DFT results

Crystal, Case, Functional, Remark, Result
"TiN(111), with a full layer of O in the places of the next N, and H on one O in three", "reaction O-H* + Ru(EtCp)2 → O-Ru(EtCp)* + EtCpH (Ru(EtCp)2 = bis(ethylcyclopentadienyl)ruthenium) at a full inhibitor layer of 3-hexyne (bound by hexyne + H* → C6H11*; 3.1 per nm²), less one molecule per cell,, 1.62 nm² cell, gas at 10 Pa", transition-state theory on optB88-vdW//r2SCAN+rVV10, not checked against measurements; a higher saddle may lie on the way; no saddle was found; the products lie above the transition state; with estimated vibrations, "log10 of the net rate per site in s⁻¹, ignoring competing reactions (150 °C) -14.6; log10 of the net rate per site in s⁻¹, ignoring competing reactions (250 °C) -11.9; log10 of the net rate per site in s⁻¹, ignoring competing reactions (350 °C) -10.0"
NH2-functionalized α-cristobalite SiO2(101) (4.9 groups nm⁻²), "reaction N-H* + MoOCl4 → N-MoCl4(OH)*, 1.63 nm² supercell", HSE06-D3(BJ)//r2SCAN+rVV10, "not checked against measurements; includes a surface proton's move; other bonds change too; the slab has a lower form; the surface is metastable, as it has a lower form", reaction energy (from the separated reactants to the adsorbed products) 0.10 eV
clean Cu(111) surface, "bis(ethylcyclopentadienyl)ruthenium adsorbed on a full inhibitor layer of imidazole (bound by imidazole → C3H3N2* + ½ H2; 6.1 per nm²), less one molecule per cell,, 1.48 nm² supercell", rev-vdW-DF2//r2SCAN+rVV10, not checked against measurements, molecular adsorption energy (negative if bound) -0.61 eV
W(110) with a (2×1) overlayer of 0.5 ML O in threefold hollow sites, "HfCl4 adsorbed on a full inhibitor layer of aniline (bound by aniline → C6H6N* + ½ H2; 3.5 per nm²), 1.70 nm² supercell", r2SCAN+rVV10, -, shortest distance from the molecule's Hf to an inhibitor's C 2.91 Å; height of the precursor's Hf above the undisturbed layer's top heavy atom 2.6 Å; net Bader charge of the adsorbed molecule -0.05 e
clean Ru(10-10) surface, "reaction Hf(NMe2)4 → Hf(NMe2)3* + NMe2* (Hf(NMe2)4 = tetrakis(dimethylamido)hafnium), 0.92 nm² supercell", r2SCAN+rVV10, not checked against measurements; its electronic state is in doubt; r2SCAN+rVV10's magnetism here may be an artefact, "reaction energy (from the separated reactants to the adsorbed products, with the surface annealed) -4.58 eV"
amorphous HfO2 with 6.7 OH per nm², "reaction Hf(NMe2)4 → HfC8H24N4(H)* (in which the surface's O-H bond parts, with what it took from the surface in brackets; Hf(NMe2)4 = tetrakis(dimethylamido)hafnium) at a full inhibitor layer of FC6H4NH2 (bound by FC6H4NH2 + OH* → C6H5NF* + H2O; 3.3 per nm²), 1.19 nm² cell, gas at 10 Pa", transition-state theory on optB88-vdW//r2SCAN+rVV10, "not checked against measurements; one patch of a glass that a learned potential made; the product can fall back, so it assumes a further step that takes 1 s; with estimated vibrations", "log10 of the net rate per site in s⁻¹, ignoring competing reactions (150 °C) -8.9; log10 of the net rate per site in s⁻¹, ignoring competing reactions (250 °C) -11.2; log10 of the net rate per site in s⁻¹, ignoring competing reactions (350 °C) -12.7"